| compound | space group | method | remark | result |
|---|---|---|---|---|
| Ti7C2N5 | C2/m | DFT-PBEsol | - | average volume per atom 9.5 Å³ per atom |
| ScHf3Co8 | R3m | DFT (LDA) | doubtful: it includes the strain energy of another functional's geometry | formation enthalpy -0.46 eV atom⁻¹ |